DFT results

- Hf3Mn4Al (R-3m, rhombohedral): r2SCAN volume 16 Å³ per atom
- Ir3Pd2Cu (P-3m1, trigonal), at 3 GPa: r2SCAN lattice constant a 2.714 Å, lattice constant c 13.10 Å, density 16.96 g/cm³, mean distance to the nearest neighbour 2.658 Å, mean distance from the Ir site to its 12 nearest neighbours 2.701 Å
- RaSrSTe (R3m, rhombohedral), fixed BaSrSTe cell: PBEsol electron effective mass 0.38 electron masses
- C4H4Cl2HgN2 (C2/c, monoclinic): HSE06+D3(BJ) electron effective mass 2.60 electron masses
- monoclinic AlNbO4, ε_[010] = -0.75%, uniaxial: PBEsol volume 12 Å³ per atom
- TaCu3 (P-6m2, hexagonal): HSE06 elastic constant C13 88.14 GPa, elastic constant C33 210.3 GPa, elastic constant C44 43.97 GPa, Poisson's ratio (Hill average) 0.361, longitudinal speed of sound in a polycrystal 4.114 km/s, transverse speed of sound in a polycrystal 1.921 km/s
- Ba3Cu4Sb4 (C2/m, monoclinic), at 8 GPa: PBEsol density of states within about 0.4 eV of the Fermi level 0.258 states/eV per atom
- Ag7Cu (Fm-3m, cubic): GFN1-xTB (tight binding) bulk modulus 109 GPa
- BeHgZn3Se5 (C222, orthorhombic), C2-type order, 40% pairs of dissimilar atoms: r2SCAN volume 23 Å³ per atom
- GaSbO4 (C2/m, monoclinic): PBEsol (remark: doubtful) hole mass (harmonic mean over directions) 5.358 m_e
- Nb3Rh (Pm-3n): BLYP density of states within about 0.2 eV of the Fermi level 0.878 states/eV per atom
- MgScIr4 (F-43m, cubic), ε = +1% along [111], all other strain components zero: PBEsol density of states within about 0.2 eV of the Fermi level 0.899 states/eV per atom, energy relative to the unstrained cell 1.881 meV/atom, uniaxial stress, positive in tension 3.656 GPa